According to HSE06 ΔSCF on r²SCAN+rVV10 geometries, a Mo atom (in Cl3HMoO; bonded to O and 3 Cl, and to 2 O of the surface) of the adsorbed product of the step O-MoCl4* + H2O → O-MoCl3(OH)* + HCl (earlier: MoCl5 binds at O-H and loses Cl as HCl) on monoclinic HfO₂(-111) hydroxylated to 2.3 bridged and 2.3 terminal OH groups/nm² (adsorption density 0.76 nm⁻²) (remark: not checked against measurements; the product may have lower forms; about the mean of a spin-split line; functionals disagree widely; less sure for a transition metal in a compound) has a Mo 3d5/2 chemical shift relative to Mo bonded to 6 C in gas-phase hexacarbonylmolybdenum(0) of 2.88 eV. At the LAK on r²SCAN geometries level, germanium (space group Fd-3m) with a substitutional zinc concentration of 1.4×10²¹ atoms/cm³ (3.12 at.%) (periodic dopants in charge state q = 0, undoped lattice parameters from r2SCAN, w/o SOC, CB edge taken as E_c(L)) (remark: not checked against measurements) shows an undoped-host Γ-valley offset E_Γ − E_c of 0.032 eV, a doping-induced change in the conduction valley offset E_Γ − E_c of 0.022 eV, an E_c(0.81 ΓX) − E_CBM in the undoped host of 0.301 eV and a Δ(E_valley − E_c), doped minus undoped, for the CB valley at 0.81 of Γ→X of -0.015 eV. According to LAK ΔSCF on r²SCAN geometries, a Zn atom (neighbours O at 1.95, 1.96, 2.00 and 2.05 Å; nearest metal Zn at 3.04 Å) in amorphous Ga-Zn oxide (Ga:Zn = 1:1) (defect-free, quenched sample 5) (remark: not checked against measurements; a learned potential made the glass) has a Zn 2p BE shift vs. mean Zn BE of the defect-free film of -0.09 eV. At the RPBE//r²SCAN+rVV10 level, the reaction AsHC(CH3)3* → AsH* + H* + CH2C(CH3)2(g) (β-hydride elimination; the group's β H atom goes to a surface Ge atom that is two bonds from its site) at the two atoms of one dimer (Ge-AsHC(CH3)3 and Ge-H) on otherwise clean Ge(001)-2×1 (2.56 nm² cell) (remark: not checked against measurements) shows a net reaction energy to the desorbed, separated products of 0.52 eV, a ΔE_rxn (adsorbed products, before desorption) of 0.62 eV and a desorption energy of the gas-phase product of -0.11 eV. According to binary-encounter-Bethe (BEB) theory on G0W0 levels//ωB97X-D3(BJ), gaseous Zr(OH)2 (name: dihydroxozirconium) (remark: not checked against measurements; a ground state's spin is unsure) has a total electron-impact ionization cross section at 8 eV of 0.668 Å², a total electron-impact ionization cross section at 10 eV of 1.49 Å², a total electron-impact ionization cross section at 12 eV of 2.19 Å², a total electron-impact ionization cross section at 15 eV of 3.65 Å², a total electron-impact ionization cross section at 20 eV of 5.66 Å² and a total electron-impact ionization cross section at 30 eV of 8.04 Å². At the r²SCAN on r²SCAN+rVV10 geometries level, an I atom (bonded to Ti) of intact adsorbed TiI4 on clean (0001)-oriented α-Al₂O₃ surface (adsorption density 0.73 nm⁻²) (remark: partly dissociated, with a bond stretched by over 18%; at best metastable, as a reacted form is lower) shows a Bader charge on I in the ground state of -0.41 e. According to r²SCAN on r²SCAN+rVV10 geometries, a C atom (in C9H24HfN3; bonded to 2 H, N and C; one of 3 alike) of the adsorbed product of the step O-H* + Hf(NEtMe)4 → O-Hf(NEtMe)3* + HNEtMe on (-111) face of monoclinic-phase ZrO₂ hydroxylated to 2.3 terminal and 2.3 bridging OH nm⁻² with 2.3 coadsorbed H₂O nm⁻² (adsorption density 0.75 nm⁻²) (remark: the product may have lower forms) has a Bader charge on C in the ground state of 0.39 e, a Bader charge on core-ionised C, counting the hole's positive charge of -0.73 e, an increase in the adsorbate's Bader electron population with the core hole (an overestimate of the charge transfer) of 0.15 and a highest minus lowest initial-state C 1s core-level shift (CLS) among like atoms of 0.20 eV. According to r2SCAN, a Ga atom (bonded to 5 O; to 4 O without the defect; 3.44 Å from the defect) at an O vacancy (charge +2; the missing O was bonded to 4 Zn; nearest metals Zn at 1.9 Å, Zn at 2.2 Å, Zn at 2.4 Å, Zn at 2.7 Å and Zn at 2.9 Å) in a-InGaZnO (In:Ga:Zn = 1:1:2) (remark: not checked against measurements; a learned potential made the glass; without the cell's charged background, about 0.2 eV higher per unit of positive charge; with the core hole its sign may differ) has an initial-state chemical shift of the Ga 1s binding energy from its mean in the defect-free film of 0.45 eV and a Ga 1s binding energy shift in the initial-state approximation, relative to the same atom without the defect of 0.27 eV.